Simulation summary

| compound | symmetry | theory | result |
|---|---|---|---|
| triclinic C<sub>13</sub>H<sub>11</sub>NO<sub>3</sub>S | P-1, No. 2 | r2SCAN+rVV10 | H–N nearest-neighbor distance 1.02 Å; C–H nearest-neighbor distance 1.08 Å; C–O nearest-neighbor distance 1.22 Å; smallest carbon–carbon separation d<sub>min</sub> 1.39 Å; O–S nearest-neighbor distance 1.43 Å |
| Na10Co4O9 | P-1 | r2SCAN+U | Co–O nearest-neighbor distance 1.79 Å; Na–O nearest-neighbor distance 2.28 Å |
| rhombohedral Mn<sub>4</sub>Co<sub>8</sub>Ga<sub>3</sub>As | R-3m, No. 166 | DFT-r2SCAN | Mn–Co nearest-neighbor distance 2.41 Å; Co–As nearest-neighbor distance 2.42 Å; Co–Ga nearest-neighbor distance 2.45 Å |
| orthorhombic TiCu<sub>5</sub> | Cmmm, No. 65 | DFT-r2SCAN | smallest copper–copper separation d<sub>min</sub> 2.52 Å; Ti–Cu nearest-neighbor distance 2.59 Å |